{"formula": "CdHgS₃Te₂Zn₃", "sg": "Cm", "xc": "PBEsol", "enthalpy of formation [eV/atom]": -0.49}
{"formula": "TaWRu4Pt2", "sg": "C2/m", "xc": "HSE06", "enthalpy of formation [eV/atom]": -0.38}
{"formula": "CdGaScSe₂Te₂", "sg": "C2", "xc": "LDA", "remark": "doubtful: it includes the strain energy of another functional's geometry", "enthalpy of formation [eV/atom]": -0.63}
{"formula": "Br₂I₄IrLiRb₂", "sg": "C2/m", "xc": "PET-OMAD-S (machine-learned potential)", "enthalpy of formation [eV/atom]": -1.09}